First-principles data

We ran PBEsol on Sc3Cu2Zn (P4/mmm, tetragonal) and found that its lowest zone-centre optic mode frequency (negative when imaginary) is 104.0 cm^-1.
When IrRh2Co2Pt3 (Fmmm, orthorhombic) is calculated with MACE-MPA-0 (machine-learned potential), the lowest zone-centre optic mode frequency (negative when imaginary) is 58.22 cm^-1.
When AgIn2Cl7 (R-3m, rhombohedral) is calculated with SevenNet-0 (machine-learned potential), the lowest zone-centre optic mode frequency (negative when imaginary) is -61.91 cm^-1.
We ran MACE-MPA-0 (machine-learned potential) on Ni2CuAgIn2 (Amm2, orthorhombic) and found that its lowest zone-centre optic mode frequency (negative when imaginary) is 36.97 cm^-1.
When BeNa2GeO4 (I-4, tetragonal) is calculated with PBEsol, the lowest zone-centre optic mode frequency (negative when imaginary) is 132.9 cm^-1.
When ZnNbVO6 (Cm) is calculated with MACE-MPA-0 (machine-learned potential), the lowest zone-centre optic mode frequency (negative when imaginary) is -43.54 cm^-1.
We ran PBEsol on Cd3Mg2S3Te2 (I-4m2, tetragonal) and found that its lowest zone-centre optic mode frequency (negative when imaginary) is 34.42 cm^-1.
We ran MACE-MPA-0 (machine-learned potential) on Pt5Zn3 (Cmmm, orthorhombic) and found that its lowest zone-centre optic mode frequency (negative when imaginary) is 50.02 cm^-1.
When PbSn2ZnS4 (P2/m, monoclinic) is calculated with PET-OMAD-S (machine-learned potential), the lowest zone-centre optic mode frequency (negative when imaginary) is -89.59 cm^-1.
When Cd4S2SeTe (P3m1, trigonal) is calculated with PET-MAD-S 1.6 (machine-learned potential), the lowest zone-centre optic mode frequency (negative when imaginary) is 17.69 cm^-1.
When SrNi2SiGe (I4mm, tetragonal) is calculated with MACE-MPA-0 (machine-learned potential), the lowest zone-centre optic mode frequency (negative when imaginary) is 79.02 cm^-1.
We ran PBEsol on Fe7Co (R-3m, rhombohedral) and found that its lowest zone-centre optic mode frequency (negative when imaginary) is 171.2 cm^-1.
When Mn2Co4AlGe (P4/mmm) is calculated with PET-OMat-S (machine-learned potential), the lowest zone-centre optic mode frequency (negative when imaginary) is 145.9 cm^-1.
When C10H2CuF12O4 (P-1, triclinic) (at a pressure of 4 GPa) is calculated with MACE-MPA-0+D3(BJ) (machine-learned potential), the lowest zone-centre optic mode frequency (negative when imaginary) is 44.16 cm^-1.
When Pd6InGe (Fmmm, orthorhombic) is calculated with SevenNet-0 (machine-learned potential), the lowest zone-centre optic mode frequency (negative when imaginary) is -30.09 cm^-1.
We ran SevenNet-0 (machine-learned potential) on CdGa2HfO6 (P-6m2, hexagonal) and found that its lowest zone-centre optic mode frequency (negative when imaginary) is -208.5 cm^-1.
We ran optB88-vdW on LiVPtCd (F-43m, cubic) and found that its lowest zone-centre optic mode frequency (negative when imaginary) is 155.8 cm^-1.
When AlB2-type tantalum diboride (ε_[11-20] = +3.6%, uniaxial) is calculated with PET-MAD-S 1.6 (machine-learned potential), the lowest zone-centre optic mode frequency (negative when imaginary) is 379.8 cm^-1.
We ran PET-OMat-S (machine-learned potential) on ZrSnS4 (P-4m2, tetragonal) and found that its lowest zone-centre optic mode frequency (negative when imaginary) is 33.74 cm^-1.
We ran PET-OMAD-S+D3(BJ) (machine-learned potential) on CuHg2AlTe4 (Pmn21) and found that its lowest zone-centre optic mode frequency (negative when imaginary) is 13.74 cm^-1.
We ran MACE-MPA-0 (machine-learned potential) on Cd3Hg3S4Te2 (P3m1) and found that its lowest zone-centre optic mode frequency (negative when imaginary) is 16.94 cm^-1.
When hcp cobalt (P6_3/mmc, hexagonal) is calculated with PBEsol, the lowest zone-centre optic mode frequency (negative when imaginary) is 164.1 cm^-1.
We ran PBEsol on CrFe3 (Pmmn, orthorhombic) and found that its lowest zone-centre optic mode frequency (negative when imaginary) is 164.9 cm^-1.
We ran PET-OMAD-S (machine-learned potential) on NbZr5N5 (C2/m) and found that its lowest zone-centre optic mode frequency (negative when imaginary) is 123.1 cm^-1.